DFT results

Formula, Space group, System, Functional, Remark, Apparent charge-carrier density from the modulus of the mean Hall constant at 295 K [×10²² cm⁻³], Hall mobility at 295 K divided by the mean free path in nm [cm2/V·s]
InTaS2, P63/mmc, r2SCAN structure, HSE06 + Boltzmann transport with a constant mean free path, "the same calculation in r2SCAN missed its lab check; without dispersion, so weakly bound layers or chains may lie too far apart; so anisotropic that a polycrystal's value can lie far from the mean", 3.04, 0.932
YRh2Ge2, I4/mmm, r2SCAN lattice parameters and atomic positions, r2SCAN + Boltzmann transport with a constant mean free path, this method missed its lab check, 2.49, 1.54
In4PbBi3, I4/mcm, r2SCAN structure, r2SCAN + Boltzmann transport with a constant mean free path, "this method missed its lab check; without dispersion, so weakly bound layers or chains may lie too far apart; so anisotropic that a polycrystal's value can lie far from the mean", 0.693, 3.90
MgPt5P, P4/mmm, r2SCAN structure, r2SCAN+SOC + Boltzmann transport with a constant mean free path, the same calculation in r2SCAN missed its lab check, 1.34, 2.82